According to PBE+U, nickel manganese oxide (NiMn$_3$O$_7$) [R$\bar{3}$, #148] has a ΔE$_f$ of -1.70 eV/atom. According to AM05, ordered Ga$_{0.5}$Al$_{0.5}$As [Pmc2$_1$, #26] (remark: doubtful: it includes the strain energy of another functional's geometry) has a ΔE$_f$ of -0.38 eV/atom. According to rSCAN, NaCl-type WN (remark: doubtful: it includes the strain energy of another functional's geometry) has a ΔE$_f$ of 0.26 eV/atom. Experiment gives WN (phase not stated) a formation enthalpy of -24 kJ/mol. At the PBEsol level, C1 Ge1 Si2 [Pm, #6] shows a ΔE$_f$ of 0.71 eV/atom.